| Compound | Symmetry | System | Method | Remark | Voronoi spin population of the atom [electrons] |
|---|---|---|---|---|---|
| 4H-silicon carbide | No. 186 | scandium at the silicon position paired with magnesium at the silicon position, 4H polytype, charge 0, spin 3/2, on the hexagonal site of Si and the quasi-cubic site of Si, about Cs symmetry, nucleus: Si with 4 C at 1.85 to 1.89 Å, 3.49 Å from the atom with the most spin, mean of 2 alike | r²SCAN on HSE06 geometries | the ground state is unsure | 0.001 |
| monoclinic hafnium oxide | No. 14 | oxygen vacancy paired with niobium at the hafnium position, charge +2, spin 1/2, on the O site with 3 Hf at a mean 2.08 Å, about C1 symmetry, nucleus: Hf with 7 O at 2.04 to 2.30 Å, 3.48 Å from the atom with the most spin | DD-PBE0 on HSE06 geometries | - | 0.005 |